{"formula": "CaAl2S4", "sg": "Cccm, #66", "xc": "DFT-r2SCAN", "density [g/cm³]": 2.395, "mean distance to the nearest neighbour [Å]": 2.358, "lattice constant a [Å]": 5.939, "lattice constant b [Å]": 10.19, "lattice constant c [Å]": 10.19, "mean distance from S to its 2 nearest neighbours [Å]": 2.262}
{"formula": "SrBa", "sg": "Pm-3m", "xc": "DFT-r2SCAN", "density [g/cm³]": 3.067, "mean distance to the nearest neighbour [Å]": 4.293, "lattice constant a [Å]": 4.957, "mean distance from the Ba site to its 8 nearest neighbours [Å]": 4.293}
{"formula": "SrCaAuSb", "sg": "F-43m", "case": "+1.5% uniaxial strain along [100]", "xc": "DFT-HSE06", "density [g/cm³]": 6.413, "mean distance to the nearest neighbour [Å]": 3.315, "shortest distance from Sb to its first shell of neighbours [Å]": 3.323, "longest distance from Sb to its first shell of neighbours [Å]": 3.374, "mean transverse strain [%]": -0.409}
{"formula": "AgInSb", "sg": "P4/nmm, #129", "xc": "DFT-r2SCAN", "density [g/cm³]": 7.511, "mean distance to the nearest neighbour [Å]": 2.904, "lattice constant a [Å]": 4.779, "lattice constant c [Å]": 6.668, "mean distance from the Ag site to its 8 nearest neighbours [Å]": 2.914}
{"formula": "TaMoCN", "sg": "Pmm2, #25", "xc": "DFT-r2SCAN", "density [g/cm³]": 11.88, "mean distance to the nearest neighbour [Å]": 2.206, "lattice constant a [Å]": 2.845, "lattice constant b [Å]": 2.938, "lattice constant c [Å]": 5.068, "mean distance from the Mo site to its 6 nearest neighbours [Å]": 2.214}
{"formula": "Ca3GaO", "sg": "Pm-3m, #221", "case": "+1.6% biaxial strain in the (001) plane", "xc": "DFT-r2SCAN", "remark": "doubtful: the k-mesh, or the interpolation on it, may be too coarse", "density [g/cm³]": 3.089, "mean distance to the nearest neighbour [Å]": 2.587, "shortest distance from Ga to its first shell of neighbours [Å]": 3.379, "strain normal to the (001) plane [%]": -1.404}
{"formula": "PtRhAl2", "sg": "I4/mmm, #139", "xc": "DFT-PBEsol", "density [g/cm³]": 10.66, "mean distance to the nearest neighbour [Å]": 2.627, "lattice constant a [Å]": 4.041, "lattice constant c [Å]": 6.712, "mean distance from the Rh site to its 8 nearest neighbours [Å]": 2.627}
{"formula": "CuAgAl2Se2Te2", "sg": "P1, #1", "xc": "DFT-HSE06", "density [g/cm³]": 5.070, "mean distance to the nearest neighbour [Å]": 2.503, "lattice constant a [Å]": 6.007, "lattice constant b [Å]": 6.014, "lattice constant c [Å]": 7.100, "mean distance from Cu to its 4 nearest neighbours [Å]": 2.555}